DFT results

formula	space group	case	method	remark	result	lab value
AgAuF6	R-3	-	r2SCAN meta-GGA	-	lowest ω_opt(Γ) (< 0 if imaginary) 43.18 cm-1	-
InSc2Mg	P4/mmm	-	BEEF-vdW	-	lowest ω_opt(Γ) (< 0 if imaginary) 134.2 cm-1	-
ordered In0.5Al0.25Ga0.25S	P1	-	DFT (PBEsol)	-	lowest ω_opt(Γ) (< 0 if imaginary) 12.72 cm-1	-
Ru3Ta	P63/mmc	-	SevenNet-l3i5 (machine-learned potential)	-	lowest ω_opt(Γ) (< 0 if imaginary) 34.20 cm-1	-
Ba3Se2Te	P-3m1	-	DFT-LDA	-	lowest ω_opt(Γ) (< 0 if imaginary) 61.34 cm-1	-
double perovskite Sr2AlTaO6	Fm-3m	+2.4% uniaxial strain along [001]	DFT-LDA	-	lowest ω_opt(Γ) (< 0 if imaginary) -89.60 cm-1	-
Bi3GaIn2	I-4m2	-	DFT-LDA	-	lowest ω_opt(Γ) (< 0 if imaginary) 25.72 cm-1	-
PtIrMnV	Pmmm	-	r2SCAN meta-GGA	doubtful	lowest ω_opt(Γ) (< 0 if imaginary) 107.9 cm-1	-
wurtzite zinc telluride	-	under biaxial strain of +2.4% in the (10-10) plane	r2SCAN meta-GGA	-	lowest ω_opt(Γ) (< 0 if imaginary) 44.58 cm-1; mean high-frequency relative permittivity 7.727; static refractive index n(0) averaged over directions 2.780	unstrained ZnTe (cubic, F-43m): electronic permittivity = 7.3 (300 K); unstrained ZnTe (cubic, point group -43m, F-43m): refractive index = 3.01 (single crystal, at 616 nm)
Co2CaSiSb	I4mm	under biaxial strain of +2.4% in the (001) plane	MACE-MPA-0 (machine-learned potential)	-	lowest ω_opt(Γ) (< 0 if imaginary) 118.1 cm-1	-
Mg2Cd2SeTe3	Amm2	-	DFT (PBEsol)	-	lowest ω_opt(Γ) (< 0 if imaginary) 28.51 cm-1	-
RuAuZnSn	F-43m	-	HSEsol	doubtful: differences from other cells or methods may come from unequal k-meshes, smearings or other settings	lowest ω_opt(Γ) (< 0 if imaginary) 87.91 cm-1	-